Calculated properties

Compound & Space group & System & Method & Remark & Result \\
\hline
Pd2 Pt1 Sc5 & #69 & - & GGA-PBEsol & doubtful: it relaxed to a cell whose proportions differ from the given one's by over 8% & density of electronic states g(E) within roughly 0.4 eV on either side of the Fermi level 1.156 states/eV per atom \\
Ge3 Ir4 La2 Zn1 & #115 & - & vdW-DF-C09 & - & density of electronic states g(E) within roughly 0.4 eV on either side of the Fermi level 0.546 states/eV per atom \\
Ba4 Ge1 Sn11 & #44 & - & GGA-PBEsol & - & density of electronic states g(E) within roughly 0.4 eV on either side of the Fermi level 0.466 states/eV per atom; isotropic shear modulus μ (Hill approximation) 25.90 GPa; VRH-averaged elastic modulus E 64.33 GPa; frequency of the highest optical mode at Γ in the computed cell 161.5 cm-1; E$_{mix}$ (ref. BaGe$_{3}$ and BaSn$_{3}$, both I4/mmm) 5.232 meV/atom; Poisson's ratio (Voigt–Reuss–Hill average) 0.242 \\
Rb2MoBr5I & I4mm & - & AM05 & - & density of electronic states g(E) within roughly 0.4 eV on either side of the Fermi level 0.417 states/eV per atom; near-E$_{F}$ spin polarization 98.86 %; max. atomic spin moment m$_{s}$ 1.658 μ_B \\
O1 Ti4 & #47 & neutral V$_\text{O}$ center (site 1 of 3), 30 atoms per supercell & HSEsol & doubtful: the average over energy may be far from the value at the Fermi level itself, and can even change the other way & density of electronic states g(E) within roughly 0.4 eV on either side of the Fermi level 0.499 states/eV per atom \\
Ru2B3 & P63/mmc & O substituting for B (6-fold site), 1 in 24 & HSE & - & density of electronic states g(E) within roughly 0.4 eV on either side of the Fermi level 0.241 states/eV per atom \\
Pt4Cu2Al9 & P-1 & - & OFR2 & - & density of electronic states g(E) within roughly 0.4 eV on either side of the Fermi level 0.215 states/eV per atom \\
Mo1 S8 W1 Zr2 & #25 & P$_\text{S}$ center (next to 2 Mo and 1 Zr), on 1 of 16 sublattice sites & HSE06+D3(BJ) & - & density of electronic states g(E) within roughly 0.4 eV on either side of the Fermi level 0.259 states/eV per atom \\